Computed values

compound, space group, system, functional, remark, "lowest resonant phonon-scattering frequency (sharp or broad, from the scattering phase shifts) [THz]"
ZnInGaO4, R3m, "vacancy on O's site, ordered model, (1 Ga + 3 Zn)-coordinated O site, charge +2", PBEsol (partly with r2SCAN force constants) + T-matrix, "not checked against measurements; the defect's scattering is probably a little low; a charged defect's resonance can depend on the cell's size; the real, disordered material conducts heat much less well; a lower structure may have been missed; this charge state may not be the stable one", 2.3
3C-carborundum, -, "Cu-on-Si substitution, charge-neutral, N↑ − N↓ = 3", r2SCAN + T-matrix, not checked against measurements; leaves out scattering by the defect's spin or reorientation, 5.3